We ran PBEsol + Boltzmann transport with a constant relaxation time on 3R-tantalum carbosulfide (space group R3̄m) (r2SCAN structure) (remark: the same calculation in r2SCAN missed its lab check on Hall coefficients for a constant mean free path; without dispersion, so weakly bound layers or chains may lie too far apart; so anisotropic that a polycrystal's value can lie far from the mean) and found that its ordinary R_H at 295 K (H ∥ a, low-field limit, negative if electron-like) is 2.58 ×10⁻¹⁰ m³/C, its low-field ordinary Hall coefficient R_H at 295 K for B ∥ c is -3.04 ×10⁻¹⁰ m³/C and its 295 K ordinary Hall coeff. (low field, avg. over directions, − for electrons, + for holes) is 0.704 ×10⁻¹⁰ m³/C.
When BaPdSb₂ (space group Cmcm) (r2SCAN structure, axes a < c < b) is calculated with r²SCAN + Boltzmann transport with a constant relaxation time (remark: this method missed its lab check on Hall coefficients for a constant mean free path; without dispersion, so weakly bound layers or chains may lie too far apart; so anisotropic that a polycrystal's value can lie far from the mean), the ordinary R_H at 295 K (H ∥ a, low-field limit, negative if electron-like) is -6.15 ×10⁻¹⁰ m³/C, the ordinary Hall coefficient R_0 at 295 K in a weak field parallel to b (negative for electron-like carriers) is 2.27 ×10⁻¹⁰ m³/C, the low-field ordinary Hall coefficient R_H at 295 K for B ∥ c is 10.4 ×10⁻¹⁰ m³/C and the 295 K ordinary Hall coeff. (low field, avg. over directions, − for electrons, + for holes) is 2.17 ×10⁻¹⁰ m³/C.
We ran HSE06 + Boltzmann transport with a constant mean free path on La3V2N6 (space group I4/mmm) (r2SCAN structure) (remark: the same calculation in r2SCAN missed its lab check; so anisotropic that a polycrystal's value can lie far from the mean; numerically unsure, as it hardly conducts in one direction) and found that its ordinary R_H at 295 K (H ∥ a, low-field limit, negative if electron-like) is -6.59 ×10⁻¹⁰ m³/C, its low-field ordinary Hall coefficient R_H at 295 K for B ∥ c is -9.67 ×10⁻¹⁰ m³/C and its 295 K ordinary Hall coeff. (low field, avg. over directions, − for electrons, + for holes) is -7.61 ×10⁻¹⁰ m³/C.
We ran r²SCAN with spin–orbit coupling + Boltzmann transport with a constant mean free path on Ru₂Si₂Y (space group I4/mmm) (r2SCAN structure) (remark: the same calculation in r2SCAN missed its lab check) and found that its ordinary R_H at 295 K (H ∥ a, low-field limit, negative if electron-like) is 2.04 ×10⁻¹⁰ m³/C, its low-field ordinary Hall coefficient R_H at 295 K for B ∥ c is 1.10 ×10⁻¹⁰ m³/C and its 295 K ordinary Hall coeff. (low field, avg. over directions, − for electrons, + for holes) is 1.73 ×10⁻¹⁰ m³/C.
When Au₂Si₂Y (space group I4/mmm) (r2SCAN structure) is calculated with LAK + Boltzmann transport with a constant relaxation time (remark: the same calculation in r2SCAN missed its lab check on Hall coefficients for a constant mean free path), the ordinary R_H at 295 K (H ∥ a, low-field limit, negative if electron-like) is 1.92 ×10⁻¹⁰ m³/C, the low-field ordinary Hall coefficient R_H at 295 K for B ∥ c is 0.575 ×10⁻¹⁰ m³/C and the 295 K ordinary Hall coeff. (low field, avg. over directions, − for electrons, + for holes) is 1.47 ×10⁻¹⁰ m³/C.
We ran PBEsol + Boltzmann transport with a constant relaxation time on L12 Mg3In (space group Pm-3m) (r2SCAN structure) (remark: the same calculation in r2SCAN missed its lab check on Hall coefficients for a constant mean free path; the mean Hall coefficient's sign depends on the scattering that is assumed) and found that its normal Hall coefficient at 295 K (low field, negative for n-type conduction) is 0.039 ×10⁻¹⁰ m³/C.
We ran LAK + Boltzmann transport with a constant mean free path on AsInPd₅ (space group P4/mmm) (r2SCAN structure) (remark: the same calculation in r2SCAN missed its lab check; a component's sign depends on the scattering that is assumed) and found that its ordinary R_H at 295 K (H ∥ a, low-field limit, negative if electron-like) is -0.750 ×10⁻¹⁰ m³/C, its low-field ordinary Hall coefficient R_H at 295 K for B ∥ c is 5.40 ×10⁻¹⁰ m³/C and its 295 K ordinary Hall coeff. (low field, avg. over directions, − for electrons, + for holes) is 1.30 ×10⁻¹⁰ m³/C.
We ran LAK + Boltzmann transport with a constant relaxation time on LiRh3 (space group Imm2) (r2SCAN structure, axes a < c < b) (remark: the same calculation in r2SCAN missed its lab check on Hall coefficients for a constant mean free path; so anisotropic that a polycrystal's value can lie far from the mean) and found that its ordinary R_H at 295 K (H ∥ a, low-field limit, negative if electron-like) is 0.454 ×10⁻¹⁰ m³/C, its ordinary Hall coefficient R_0 at 295 K in a weak field parallel to b (negative for electron-like carriers) is 0.917 ×10⁻¹⁰ m³/C, its low-field ordinary Hall coefficient R_H at 295 K for B ∥ c is 1.13 ×10⁻¹⁰ m³/C and its 295 K ordinary Hall coeff. (low field, avg. over directions, − for electrons, + for holes) is 0.834 ×10⁻¹⁰ m³/C.